DFT-PBEsol run on BaO₄ (space group C2/c) finished: bulk modulus = 55 GPa
DFT (r2SCAN) run on Mg₃BN₃ (space group P6₃/m) finished: computed bandgap energy = 2.59 eV
DFT-PBEsol run on PtAl (space group Pm3̄m), on the lattice of PtCu (remark: without LO-TO splitting) finished: highest-frequency Γ mode without LO–TO splitting = 282 cm⁻¹
DFT-PBEsol run on LiCuInAlTe4 (space group I-4), +3% uniaxial strain along [110] finished: computed bandgap energy = 1.12 eV